Q: What does r2SCAN meta-GGA give for orthorhombic Ti<sub>2</sub>GaGe<sub>3</sub> in C222?
A: The ΔH<sub>f</sub> is -0.4 eV/atom.

Task: estimate the r2SCAN meta-GGA result for monoclinic Y<sub>2</sub>FeC<sub>2</sub> in C2/m.
Answer: ΔH<sub>f</sub> -0.3 eV/atom

Task: estimate the GGA-PBEsol result for hexagonal Ni<sub>2</sub>HfSb in P6<sub>3</sub>/mmc.
Answer: ΔH<sub>f</sub> -0.6 eV/atom

Q: What does r2SCAN meta-GGA give for Ti6SiC4 in Cmcm?
A: The ΔH<sub>f</sub> is -1.0 eV/atom.

Task: estimate the r2SCAN meta-GGA result for orthorhombic MoCoB in Pnma.
Answer: ΔH<sub>f</sub> -0.4 eV/atom

Task: estimate the r2SCAN meta-GGA result for Li2AlF5 in Cmcm.
Answer: ΔH<sub>f</sub> -3.5 eV/atom

Q: What does r²SCAN+rVV10 give for ZnTe in F-43m?
A: The ΔH<sub>f</sub> is -0.5 eV/atom.
In experiments on it, the formation enthalpy is -28.1 kcal/mol, or -0.609 eV/atom (298 K).

Task: estimate the r2SCAN meta-GGA result for orthorhombic LaTiN<sub>2</sub> in Pmmn.
Answer: ΔH<sub>f</sub> -1.7 eV/atom

Task: estimate the r2SCAN meta-GGA result for MnAl3 in I4/mmm (no spin).
Answer: ΔH<sub>f</sub> 0.0 eV/atom
Experimentally, MnAl3 (phase not stated) has a formation enthalpy of -15.3 kcal/mol, or -0.166 eV/atom (298 K).

Q: What does r²SCAN+rVV10 give for SrPdPtBi2 in P21/m?
A: The ΔH<sub>f</sub> is -0.6 eV/atom.

Q: What does r2SCAN meta-GGA give for wurtzite InSb in P6<sub>3</sub>mc?
A: The ΔH<sub>f</sub> is -0.2 eV/atom.
In the lab, InSb (F-43m) shows a formation enthalpy of -30.5 kJ/mol (298.15 K).

Task: estimate the r2SCAN meta-GGA result for hexagonal TlLu<sub>4</sub>N<sub>3</sub> in P6<sub>3</sub>/mmc.
Answer: ΔH<sub>f</sub> -1.6 eV/atom